DFT results

WPd8 (I4/mmm), (100) surface, 8.2 Å film; r²SCAN; surface energy σ 1.91 J/m²
O1 Sc2 Sn2 Ti2(1 0 0) surface (I4/mmm, #139), d_slab = 4.1 Å; MACE-MPA-0 (machine-learned potential); surface energy σ 1.19 J/m²
Ge1 Hf1 Ni1(1 1 0) surface (F-43m, #216), d_slab = 12.3 Å; r2SCAN+rVV10; surface energy σ 2.64 J/m²
Nb10Mo (C2/m), (001) surface, 18.5 Å film; GGA-PBEsol; surface energy σ 2.66 J/m²
ScNbRuRh (F-43m), (110) surface, 11.2 Å film; r²SCAN; surface energy σ 1.78 J/m²
Au2 Ba1 In1 Sn1(1 0 0) surface (I-4m2, #119), d_slab = 4.6 Å; LDA (remark: doubtful: it includes the strain energy of another functional's geometry); surface energy σ 0.78 J/m²
Ag1 Co3(11-20) surface (P-6m2, #187), d_slab = 7.7 Å; MACE-MPA-0 (machine-learned potential); surface energy σ 1.49 J/m²
I1 P1 Sr1 Zr1(11-20) surface (R3m, #160), d_slab = 8.1 Å; rMS-RPBEl (remark: doubtful: it includes the strain energy of another functional's geometry); surface energy σ 0.44 J/m²
suredaite (PbSnS3), (0 1 0) face, d_slab = 3.9 Å; LDA (remark: doubtful: it includes the strain energy of another functional's geometry); surface energy σ 0.34 J/m²
Ga2 Ir1 Zr1(0 0 1) surface (Cmcm, #63), d_slab = 12.8 Å; r2SCAN+rVV10; surface energy σ 2.01 J/m²
Al4 Ir3 Rh1(1 0 0) surface (I4/mmm, #139), d_slab = 8.4 Å; r2SCAN+SOC (remark: doubtful: it includes the strain energy of another functional's geometry); surface energy σ 2.07 J/m²
Al1 Te2 Y6(10-10) surface (P-62m, #189), d_slab = 7.1 Å; GGA-PBEsol; surface energy σ 0.83 J/m²
Mn3Pt2Ni5 (Pmmm), (110) surface, 8.4 Å film; r²SCAN; surface energy σ 1.86 J/m²
Ag2PdO2 (C2/m), (110) surface, 11.3 Å film; LDA (remark: doubtful: it includes the strain energy of another functional's geometry); surface energy σ 1.68 J/m²
Ag1 Cu3(1 1 0) surface (P4/mmm, #123), d_slab = 7.6 Å; HSE12 (remark: doubtful: it includes the strain energy of another functional's geometry); surface energy σ 1.12 J/m²
Fe1 Mn1 Si1(10-10) surface (P-62m, #189), d_slab = 5.5 Å; PET-OMat-S (machine-learned potential); surface energy σ 2.30 J/m²
Pt12 W1(0 0 1) surface (Im-3, #204), d_slab = 3.7 Å; BLYP (remark: doubtful: it includes the strain energy of another functional's geometry); surface energy σ 1.34 J/m²
Cr1 Mn1 Ru1 Sb1(1 1 0) surface (F-43m, #216), d_slab = 6.5 Å; PET-OMat-S (machine-learned potential); surface energy σ 1.24 J/m²
C4 Nb3 W1(11-20) surface (R-3m, #166), d_slab = 7.8 Å; HSE12 (remark: doubtful: it includes the strain energy of another functional's geometry); surface energy σ 3.18 J/m²
Cd3 Ni1(1 1 1) surface (Pm-3m, #221), d_slab = 9.5 Å; r²SCAN; surface energy σ 0.64 J/m²
Co1 Cu3 Sn6(0 0 1) surface (P21/c, #14), d_slab = 9.1 Å; r2SCAN+rVV10 (remark: doubtful: it includes the strain energy of another functional's geometry); surface energy σ 1.00 J/m²
B2 Pt5(1 1 0) surface (C2/c, #15), d_slab = 9.0 Å; GGA-PBEsol; surface energy σ 1.90 J/m²
Cu8 Si1(1 0 0) surface (I4/mmm, #139), d_slab = 15.0 Å; r²SCAN; surface energy σ 1.70 J/m²
hcp Hf(0001) surface (P63/mmc, #194), d_slab = 7.5 Å; PET-OMat-S (machine-learned potential); surface energy σ 1.85 J/m²
Au1 Li1 S2(1 0 0) surface (C2/m, #12), d_slab = 10.1 Å; BLYP (remark: doubtful: it includes the strain energy of another functional's geometry); surface energy σ 0.03 J/m²
YbNi2P2 (I4/mmm), (100) surface, 11.5 Å film; GGA-PBEsol; surface energy σ 1.68 J/m²
Rb5ClI4 (Immm), (100) surface, 10.0 Å film; WC (remark: doubtful: it includes the strain energy of another functional's geometry); surface energy σ 0.21 J/m²
C1 N2 Ti3(1 1 0) surface (Cmcm, #63), d_slab = 8.0 Å; N12 (remark: doubtful: it includes the strain energy of another functional's geometry); surface energy σ 2.12 J/m²
TaSnSe2 (P-6m2), (11-20) surface, 8.5 Å film; r2SCAN+SOC; surface energy σ 0.83 J/m²
Au1 Pd8(1 0 0) surface (I4/mmm, #139), d_slab = 8.3 Å; HSEsol (remark: doubtful: it includes the strain energy of another functional's geometry); surface energy σ 1.80 J/m²
Cd1 Hg2 Se5 Zn2(1 0 0) surface (I-4m2, #119), d_slab = 6.3 Å; HISS (remark: doubtful: it includes the strain energy of another functional's geometry); surface energy σ 0.33 J/m²
Pt3 S1 Se3 Te2(0 1 0) surface (Cm, #8), d_slab = 7.8 Å; GGA-PBEsol; surface energy σ 0.97 J/m²